Q: What does HISS give for the W(i) defect in zinc-blende GaAs in #216 (overall spin moment 1 μB when the defect charge is +1, 0 μB when it is 0) (remark: such values missed their lab check)?
A: The emission FWHM at 0 K for electron capture in charge state +1 is 0.11 eV and the luminescence band width at 0 K for capture of a hole by the defect with charge 0 is 0.13 eV.

Q: What does HISS give for Ta on Hf's site next to interstitial H in monoclinic HfO2 in P21/c (net spin 0 μB at charge 0 and 1 μB at charge -1) (remark: the host also self-traps holes; such values missed their lab check)?
A: The luminescence band width at 0 K for capture of a hole by the defect with charge -1 is 0.54 eV.

Task: estimate the HISS result for B on C's site next to a vacancy of C in 4H-SiC in P63mc (on the quasi-cubic site of C and the quasi-cubic site of C, net spin 1 μB at charge 0 and 0 μB at charge -1) (remark: such values missed their lab check).
Answer: emission FWHM at 0 K for electron capture in charge state 0 0.43 eV and luminescence band width at 0 K for capture of a hole by the defect with charge -1 0.45 eV

Task: estimate the DD-r2SCAN result for the As(Al) defect in wurtzite AlN (overall spin moment 0 μB when the defect charge is 0, 1 μB when it is -1) (remark: one charge is never the lowest (negative U); such values missed their lab check).
Answer: luminescence band width at 0 K for capture of a hole by the defect with charge -1 0.55 eV

Q: What does DD-r2SCAN give for N on O's site next to a vacancy of O in α-Al2O3 in R-3c (net spin 0 μB at charge +1 and 1 μB at charge 0) (remark: such values missed their lab check)?
A: The emission FWHM at 0 K for electron capture in charge state +1 is 0.76 eV and the luminescence band width at 0 K for capture of a hole by the defect with charge 0 is 0.76 eV.